Calculated properties

| Formula | System | Method | Remark | O 1s XPS binding energy referred to the vacuum level of the surface before adsorption and calibrated to a single measured peak [eV] | E$_{B}$(O 1s) − E$_{B}$(substrate O 1s) [eV] |
|---|---|---|---|---|---|
| amorphous SiO2 with 4.1 Si-CH3 per nm² | O atom (in CH2O2; bonded to C, and to Si of the surface) of reacted HCOOH (turned into C2H5O2 (with CH3 from the slab, on Si)), coverage 0.69 per nm² | PBEsol ΔSCF on r2SCAN+rVV10 geometries | its lab check passed, but had no case like this; one small patch, and a learned potential made the glass; other products may be lower | 537.44 | 0.13 |
| monoclinic HfO$_{2}$($\bar{1}$11) hydroxylated to 2.3 bridged and 2.3 terminal OH groups/nm² | surface O atom (bonded to 3 Hf, and to Hf of the adsorbate; 1.2 Å below the adsorbate-free surface's top heavy atom) beside the adsorbed product of the step O-H* + Hf(NEt2)4 → O-Hf(NEt2)3* + HNEt2, surface coverage 0.76 nm⁻² | PBEsol ΔSCF on r2SCAN+rVV10 geometries | its lab check passed, but had no case like this; the product may have lower forms | 535.18 | -0.17 |
| amorphous Al$_{2}$O$_{3}$ with 7.2 OH groups/nm² | surface O atom (bonded to 2 H and Al; 0.1 Å below the adsorbate-free surface's top heavy atom) beside intact adsorbed MoF6, surface coverage 0.90 nm⁻² | HSE06 ΔSCF on r2SCAN+rVV10 geometries | its lab check passed, but had no case like this; one small patch, and a learned potential made the glass; the surface is metastable, as it has a lower form; includes a rearrangement of the slab; at best metastable, as a reacted form is lower; a bond of the surface opens | 540.56 | 4.57 |